DFT results

Calculations on CH2CH2OH adsorbed on Rh(111) precovered with 3.0 CH2CHCH2 per nm² (1.01 nm² cell) with rev-vdW-DF2 yield a nearest surface Rh distance from adsorbate C of 2.12 Å, a r_max(C–H), adsorbate-internal bonds of 1.12 Å, a d(C–C) in the adsorbate of 1.52 Å, a d(C–O) in the adsorbate of 1.43 Å and a d(O–H) in the adsorbate of 0.99 Å.